{"formula": "amorphous SiO2 surface with 4.1 OH groups per nm²", "case": "band of the rock of CH3 bonded to Si (mixed with the antisymmetric Si-C stretch of CH3 bonded to Si; the 3rd highest in wavenumber of 3 such; one mode per cell) at the reacting site after the step O-H* + SiMe3(NMe2) → O-SiMe2(NMe2)* + CH4, A_cell = 1.5 nm²", "xc": "PBEsol", "remark": "not checked against measurements; one small patch, and a learned potential made the glass; the product may have lower forms; rough, from few k-points", "infrared intensity (per cell, summed over both in-plane directions) [km/mol]": 65}
{"formula": "clean (0001) surface of ruthenium", "case": "reaction ethanedithiol → C2H5S2* + H* (by S-H scission; ethanedithiol = 1,2-ethanedithiol), slab cell with a surface area of 1.01 nm²", "xc": "optB88-vdW//r2SCAN+rVV10", "remark": "not checked against measurements", "reaction energy (from the separated reactants to the adsorbed products, with the surface annealed) [eV]": -3.63}
{"formula": "amorphous 1:2:1 indium-gallium-zinc oxide", "case": "Ga atom (bonded to 5 O; 2.50 Å from the defect) at interstitial H (charge +1; as a hydroxyl; nearest metals Ga at 2.5 Å, In at 2.7 Å, Zn at 2.7 Å, In at 2.9 Å and Ga at 2.9 Å)", "xc": "HSE06 on r2SCAN geometries", "remark": "such values missed their lab check; a learned potential made the glass", "quadrupole coupling C_Q of ⁷¹Ga [MHz]": -22.1}
{"formula": "zinc blende GaAs", "sg": "#216", "case": "H_i center, charge +1, C3v symmetry, local vibrational mode: the highest of 2, mainly a stretch of As-H", "xc": "r2SCAN", "remark": "rough, as the stretch pulls hard on its neighbours", "isotope shift of the harmonic wavenumber (D in place of the defect's H) [cm-1]": -609.6, "harmonic H/D wavenumber ratio (D in place of the defect's H)": 1.407}
{"formula": "Al8Mo3", "sg": "#12", "case": "migration of a lattice Mo atom into a neighboring V_Mo site, Mo(2a) → Mo(2a) jump, distance 3.63 Å, fractional displacement (0, -1, 0), cell angle β = 101°", "xc": "RPBE", "remark": "not checked against measurements; not relaxed in its magnetic state; another atom leaves its site on the way", "energy barrier [eV]": 6.52}
{"formula": "thermal ALD of CoAl on Al/Co-terminated CoAl(110) from Co(CH2CHCH2)(CO)3, then Al(CH3)3", "case": "doses: 10 Pa for 2 s then 100 Pa for 10 s, with 5 s purges", "xc": "a mean-field microkinetic model on RPBE//rev-vdW-DF2 (worse than guessing on published processes)", "remark": "this model missed its lab check; growth from the precursor alone may be false; the model has no sink for the precursor's carbon, so any that stays limits growth; no growth of CoAl, with solid C favoured; that may be false, as this functional puts deposition too far uphill", "net Al growth per cycle (100 °C) [atoms/nm²]": 0.00, "net Co growth per cycle (100 °C) [atoms/nm²]": 0.00, "net Al growth per cycle (200 °C) [atoms/nm²]": 0.00, "net Co growth per cycle (200 °C) [atoms/nm²]": 0.00}
{"formula": "reaction [NiCl2]2(g) + 7/5 Si2H6(g) → Ni2Si(s) + 2/5 SiHCl3(g) + 7/5 SiCl2(g) + 4 H2(g)", "xc": "RPBE//rev-vdW-DF2", "remark": "this method missed its lab check, putting depositions too far uphill", "electronic reaction energy [eV]": -3.95, "reaction free energy with each gas at 1 bar (200 °C) [eV]": -5.67, "reaction free energy with each gas at 1 bar (300 °C) [eV]": -5.98, "reaction free energy with each gas at 1 bar (400 °C) [eV]": -6.30}
{"formula": "gaseous Ir(C5Me5)(CO)", "case": "name: carbonyl(pentamethylcyclopentadienyl)iridium", "xc": "ωB97M-V//ωB97X-D3(BJ)", "remark": "a ground state's spin is unsure", "C 2p share of the orbital emptied by vertical ionization [%]": 36, "Ir 5d share of the orbital emptied by vertical ionization [%]": 28, "Ir 6s share of the orbital emptied by vertical ionization [%]": 24, "share of the orbital emptied by vertical ionization that lies outside the free atoms' occupied shells [%]": 5, "root-mean-square radius of the orbital emptied by vertical ionization [Å]": 2.0}
{"formula": "hydrogen-terminated Si(001) 2×1 surface", "case": "band of the wag of BH2 bonded to two Ge (one mode per cell) at the reacting site after the step BH3(g) + H* → BH2* + H2(g) (at a surface Ge atom next to Ge), A_cell = 2.4 nm²", "xc": "PBEsol", "remark": "not checked against measurements; the product may have lower forms; rough, from few k-points", "infrared intensity (per cell, summed over both in-plane directions) [km/mol]": 37}
{"formula": "conversion of TaH2* + H* to TaH* + H2* on the N termination of ε-TaN(10-11)", "xc": "rev-vdW-DF2", "remark": "freeing the products takes more than this barrier; an earlier saddle may be higher; a reactant or product has no intact minimum", "Ta-H distance in the transition state (breaking bond) [Å]": 3.07, "H-H distance in the transition state (forming bond) [Å]": 0.99, "magnitude of the transition state's imaginary frequency (rigid slab) [cm-1]": 458, "net Bader charge on the adsorbate in the transition state [e]": 0.23, "zero-point correction to the forward barrier [eV]": -0.08}
{"formula": "clean (110) surface of molybdenum", "case": "inhibitor layer of N,N-dimethylaniline (bound by PhNMe2 → C8H10N* + ½ H2), slab cell with a surface area of 1.54 nm²", "xc": "rev-vdW-DF2//r2SCAN+rVV10", "remark": "r2SCAN+rVV10 missed its lab check on layers' densities and losses", "saturation coverage (until sites run out or further molecules gain over 2.0 eV less than the first) [molecules per nm²]": 2.0}
{"formula": "hydroxylated m-HfO2(-111) slab with 2.3 singly coordinated and 2.3 bridge-bonded OH groups per nm² of surface", "case": "C atom (bonded to 3 H and Al; C-Al 1.98 Å) of intact adsorbed AlMe2Cl, adsorbed at a surface density of 0.76 × 10¹⁴ per cm²", "xc": "HSE06 ΔSCF on r2SCAN+rVV10 geometries", "remark": "not checked against measurements", "core-level C 1s binding-energy shift (relative to C bonded to 3 H and Al in gaseous AlMe2Cl) [eV]": -1.56}
{"formula": "OH-terminated amorphous Al2O3 (7.2 OH nm⁻²)", "case": "reaction [C6H5N]H* + Hf(NMe2)4 → [C6H5N]Hf(NMe2)3* + HNMe2 (Hf(NMe2)4 = tetrakis(dimethylamido)hafnium) at a full inhibitor layer of aniline (bound by aniline + OH* → C6H6N* + H2O; 4.5 per nm²), A = 1.11 nm², P = 10 Pa", "xc": "transition-state theory on rev-vdW-DF2//r2SCAN+rVV10", "remark": "not checked against measurements; from a constrained structure, not a true saddle; one patch of a glass that a learned potential made; the slab has a lower form; with estimated vibrations", "Arrhenius activation energy of the reaction from the adsorbed state (250 °C) [eV]": 5.24, "log10 of the rate constant of the reaction from the adsorbed state in s⁻¹ (250 °C)": -40.6, "log10 of the reaction probability per collision (250 °C)": -54.8}
{"formula": "gaseous ReO2Cl", "case": "name: chlorodioxorhenium", "xc": "ωB97M-V without VV10//ωB97X-D3(BJ)", "dipole moment [D]": 2.07}
{"formula": "oxygen-deficient tetragonal HfO2 (P42/nmc), 1.56% of O sites vacant with no charge compensation", "case": "pseudomorphic to the polar phase's (111) plane biaxially strained by +2%, adopting its own minimum-energy orientation, Hf32O63 cell", "xc": "LDA", "remark": "not checked against measurements; the tetragonal cell is distorted, and is tetragonal only on average", "shortest edge of the pseudocubic cell [Å]": 5.029, "middle edge of the pseudocubic cell [Å]": 5.037, "longest edge of the pseudocubic cell [Å]": 5.140}
{"formula": "lateral Te divacancy within one Te sublayer of suspended monolayer GaTe", "xc": "HSE06", "remark": "such sites, shapes and spins missed their lab check", "net spin moment (charge +2) [μB]": 0.0, "net spin moment (charge +1) [μB]": 1, "net spin moment (charge 0) [μB]": 0.0, "net spin moment (charge -1) [μB]": 1, "net spin moment (charge -2) [μB]": 0.0}
{"formula": "amorphous indium-zinc oxide (1:3 In:Zn)", "case": "Zn atom (bonded to 4 O at 1.91 to 2.05 Å), defect-free, melt-quenched sample 2", "xc": "HSE06 on r2SCAN geometries", "remark": "such values missed their lab check; a learned potential made the glass", "quadrupole coupling C_Q of ⁶⁷Zn [MHz]": -20.1}
{"formula": "low-density a-InGaZnO4 model with ρ = 4.75 g·cm⁻³", "case": "O atom (neighbours Ga at 1.84 Å (which has 4 O), Zn at 1.98 Å (4 O), In at 2.11 Å (5 O); 3.14 Å from the defect) at an O vacancy (charge +2; the missing O was bonded to 2 In and 1 Ga; nearest metals In at 2.2 Å, Ga at 2.3 Å, Zn at 2.8 Å and In at 3.3 Å)", "xc": "r2SCAN with a full core hole", "remark": "such values missed their lab check; a learned potential made the glass; includes a lasting rearrangement of the glass", "shift of the onset of the O K-edge absorption (relative to the same atom without the defect) [eV]": 0.11, "shift of the centroid of the O K-edge absorption (relative to the same atom without the defect) [eV]": -0.35}
{"formula": "gas-phase dissociative ionization e⁻ + SnEt3Cl → SnEt3⁺ + Cl + 2 e⁻", "xc": "PBE0-D3(BJ)//ωB97X-D3(BJ)", "remark": "not checked against measurements", "thermochemical threshold energy at 0 K [eV]": 10.33}
{"formula": "amorphous 4:2:3 indium-gallium-zinc oxide", "case": "In atom (bonded to 5 O; 3.22 Å from the defect) at an O vacancy (charge +2; the missing O was bonded to 3 In and 1 Ga; nearest metals In at 2.0 Å, In at 2.4 Å, In at 2.7 Å, Ga at 2.9 Å and In at 3.2 Å)", "xc": "r2SCAN", "remark": "such values missed their lab check, which had only other elements; a learned potential made the glass", "quadrupole coupling C_Q of ¹¹⁵In [MHz]": -210, "field-gradient asymmetry η": 0.36}
{"formula": "zinc-blende ZnTe", "case": "B on Zn's site, in the growth that favours it most, with chemical potentials relative to the elements of 0 eV for B and -1.07 eV for Zn", "xc": "r2SCAN+rVV10 with HSE06 band edges", "remark": "not checked against measurements", "formation energy with Fermi level at valence band top (charge +1) [eV]": 0.90, "formation energy with Fermi level at valence band top (charge -1) [eV]": 4.31, "formation energy with Fermi level at valence band top (charge -2) [eV]": 6.75, "formation energy with Fermi level at valence band top (charge -3) [eV]": 9.35, "formation energy with Fermi level in mid gap [eV]": 2.07}
{"formula": "Kr–Ba pair (neutral atoms, isolated)", "case": "lowest state found, referenced to the free atoms", "xc": "scalar-relativistic PBE0", "remark": "not checked against measurements", "interaction energy (0.35 Å apart) [eV]": 7871.0, "interaction energy (0.4 Å apart) [eV]": 5394.1, "interaction energy (0.45 Å apart) [eV]": 3834.2, "interaction energy (0.5 Å apart) [eV]": 2830.9, "interaction energy (0.6 Å apart) [eV]": 1648.7, "interaction energy (0.7 Å apart) [eV]": 984.8}
{"formula": "single gas-phase pair of neutral P atoms", "case": "lowest state found, referenced to the free atoms", "xc": "scalar-relativistic PBE0", "remark": "not checked against measurements", "interaction energy (0.9 Å apart) [eV]": 91.64, "interaction energy (1 Å apart) [eV]": 61.47, "interaction energy (1.1 Å apart) [eV]": 39.67, "interaction energy (1.2 Å apart) [eV]": 23.74, "interaction energy (1.3 Å apart) [eV]": 12.58, "interaction energy (1.4 Å apart) [eV]": 5.144}
{"formula": "MnP-type NiSi", "sg": "Pnma", "case": "Pt on Ni's site next to a vacancy of Ni, in the lowest form on its migration path", "xc": "PBEsol", "remark": "a rival form or path lies close; not checked against measurements", "relaxation volume [Å³]": 3.3}
{"formula": "clean CoSi2(111) with the surface stacking sequence Si/Co/Si", "case": "Cl atom (bonded to Si and Co of the surface) of reacted BCl3 (split into BCl2 (on Co and Si) and Cl (on Co and Si)), adsorbed at a surface density of 0.91 × 10¹⁴ per cm²", "xc": "RPBE ΔSCF on r2SCAN+rVV10 geometries", "remark": "its lab check passed, but had no case like this; other products may be lower", "core-level Cl 2p3/2 binding energy (from the Fermi level, calibrated to one measured line) [eV]": 198.79}
{"formula": "amorphous In-Ga-Zn oxide (In:Ga:Zn = 1:4:1)", "case": "O atom (neighbours Ga at 1.85 Å (which has 4 O), Ga at 1.87 Å (5 O), Ga at 2.20 Å (5 O); 2.36 Å from the defect) at interstitial H (charge 0; as H on metal; nearest metals Zn at 2.0 Å, Ga at 2.1 Å, Ga at 2.6 Å, Ga at 2.9 Å and Ga at 3.2 Å)", "xc": "LAK on r2SCAN geometries", "remark": "a learned potential made the glass; this form is never the stable one in HSE06", "net s spin on the atom (in its PAW sphere) [electrons]": 0.003, "net p spin on the atom (in its PAW sphere) [electrons]": 0.055}
{"formula": "BaNi2P2", "sg": "#139", "case": "DFT-r2SCAN optimised crystal structure", "xc": "r2SCAN + Boltzmann transport with a constant relaxation time", "remark": "this method missed its lab check on Hall coefficients for a constant mean free path; a component's sign depends on the scattering that is assumed; so anisotropic that a polycrystal's value can lie far from the mean", "ordinary weak-field Hall coefficient at 295 K (negative if electron-like) (field along a) [×10⁻¹⁰ m³/C]": -0.809, "ordinary weak-field Hall coefficient at 295 K (negative if electron-like) (field along c) [×10⁻¹⁰ m³/C]": -0.182, "ordinary weak-field Hall coefficient at 295 K (negative if electron-like) (averaged over directions) [×10⁻¹⁰ m³/C]": -0.600}
{"formula": "gas-phase dissociative electron attachment e⁻ + tBuOH → OtBu + H⁻", "case": "parent molecule: tert-butanol", "xc": "ωB97M-V//ωB97X-D3(BJ)", "remark": "not checked against measurements", "thermochemical threshold energy at 0 K [eV]": 3.68}
{"formula": "SiCl4 on the Ti-ended clean TiN(111) slab", "case": "coverage 1.08 per nm², reacted: split into SiCl (on Ti) and 3 × Cl (on Ti), 3 Si-Cl bonds opened", "xc": "vdW-DF2", "remark": "the same calculation in r2SCAN+rVV10 missed its lab check; other products may be lower", "reactive adsorption energy from the gas (negative if exothermic) [eV]": -7.74}
{"formula": "gaseous InCl2(PH3)", "case": "name: dichloro(phosphine)indium", "xc": "ωB97M-V//ωB97X-D3(BJ)", "change in the cation's energy on relaxing from the neutral's geometry [eV]": -1.15, "change in the anion's energy on relaxing from the neutral's geometry [eV]": -0.92}
{"formula": "oxygen vacancy with incorporated nitrogen near the interface between amorphous HfO2 and the amorphous In2O3 beneath it", "case": "in the amorphous In2O3, 2.4 Å away from interface 1", "xc": "HSE06", "remark": "one site in one model; a lower structure may be missing; includes a wider rearrangement of the stack; not checked against measurements", "binding energy (positive if bound) relative to a free N atom (charge +2 before and after) [eV]": 1.80, "binding energy (positive if bound) relative to a free N atom (Fermi level at the VBM of amorphous In2O3) [eV]": 5.62, "binding energy (positive if bound) relative to a free N atom (Fermi level at mid-gap of amorphous In2O3) [eV]": 3.59, "binding energy (positive if bound) relative to a free N atom (Fermi level at the CBM of amorphous In2O3) [eV]": 1.80}
{"formula": "amorphous indium-gallium oxide (1:2 In:Ga)", "case": "O vacancy (charge +1; the missing O was bonded to 3 Ga; nearest metals Ga at 2.0 Å, Ga at 2.1 Å, Ga at 2.4 Å, Ga at 2.8 Å and Ga at 3.3 Å)", "xc": "LAK on r2SCAN geometries", "remark": "not checked against measurements; a learned potential made the glass; this form is never the stable one in HSE06", "standard deviation of the whole ESR pattern from In, Ga and H hyperfine splittings [mT]": 70.8, "standard deviation of the whole ESR pattern from In, Ga and H hyperfine splittings (without the nucleus that adds most) [mT]": 34.0, "participation ratio of the spin (as a share of a cell of about 180 atoms)": 0.047}